| Compound | Symmetry | System | expt. | Functional | Remark | Result |
|---|---|---|---|---|---|---|
| Sc3AsS2 | Immm | neutral As interstitial, 30-atom cell, from the pure elements | - | DFT (LDA) | doubtful: it includes the strain energy of another functional's geometry | formation energy 2.89 eV |
| CrB | Cmcm | (100) surface, 4.3 Å film | bulk CrB (orthorhombic, Bf type, Cmcm): band gap 0 eV (metallic, no gap) | DFT-HSE06 | - | calculated bandgap energy 0.00 eV |
| MoNbSe₈Ti₂ | P1 | substitutional bismuth on the selenium site (site 1 of 4), 1 in 32 | - | PET-OMAD-S (machine-learned potential) | doubtful: it includes the strain energy of another functional's geometry | ΔE_sub 1.42 eV |
| Sr2ZnGa3Al4 | P-4m2 | neutral Sr vacancy, 40-atom cell, from the pure elements | - | DFT-r2SCAN | - | formation energy 3.11 eV |
| Au₃Cu₂Zr₃ | P6̄2m | - | - | SevenNet-l3i5 (machine-learned potential) | doubtful: it relaxed to a cell whose proportions differ from the given one's by over 8% | compression modulus 119 GPa |
| CrIr₃La₂P₄ | P4̄m2 | - | - | PBEsol+DMFT | not the ground state | largest lasting magnetic moment of any d shell in the paramagnetic regime 2.716 μ_B; instantaneous d-shell moment (maximum over sites) 3.163 μ_B |
| Ge₅Si₂Sn₅ | P3m1 | substitutional phosphorus on the germanium site (site 1 of 5), 1 in 15 | - | DFT (LDA) | - | calculated occupied-unoccupied gap 0.000 eV |
| niobium(II) sulfide | P6̄m2 | substitutional selenium on the sulfur site, 12.5% Se | - | vdW-DF-cx | doubtful: the cells may differ in a second way, such as a distortion that only some of them made, so their differences needn't come from the stated change | DOS within ~0.4 eV of E_F 0.577 states/eV per atom |
| Hf₃Se₄Te₂ | C2/m | 2D sheet, 2 layers | - | DFT-r2SCAN | - | ionisation energy 5.16 eV |
| Ni₂Si₂Zr | I4/mmm | substitutional antimony on the silicon site, 1 in 10 | - | r2SCAN+SOC | doubtful: it includes the strain energy of another functional's geometry | ΔE_sub 1.72 eV |
| NZr₄ | - | (110) surface slab, about 11 Å thick, with Ti for the outermost Zr | - | DFT-r2SCAN | doubtful | vacuum work function 3.27 eV |
| Br₂OY₂ | C2/m | 2D sheet, 1 layer | - | HISS+SOC | - | calculated bandgap energy 0.54 eV |
| ordered AlTe₀.₅Se₀.₅ | P3m1 | substitutional cadmium on the aluminum site (site 2 of 4), 1 in 16 | - | DFT (LDA) | doubtful: the moment doesn't fit the electron count, so bands are partly filled on this k-mesh | net spin magnetisation per cell 0.520 μ_B; maximum atom-resolved spin moment 0.037 μ_B |
| (010)-oriented Ba₄Cl₄Si surface | C2/m | 9.3 Å film | - | DFT-HSE06 | - | surface formation energy 0.39 J/m2 |
| AgCu₃Pt₈ | P4̄m2 | - | - | MACE-MPA-0 (machine-learned potential) | doubtful: the cell and its end members may not have kept one structure | mixing energy relative to Pt₂Ag and Pt₂Cu in the Fd3̄m structure -0.293 meV/atom |
| (101̄0)-oriented Nb₂Ru₃Ti surface | P3̄m1 | 7.6 Å film | - | r2SCAN+SOC | - | DOS within ~0.2 eV of E_F 0.761 states/eV per atom |